Calculations on Sc2AlGaW2O12 in P-3 with DFT-r2SCAN (remark: without LO-TO splitting) yield a top optical phonon of 827 cm-1.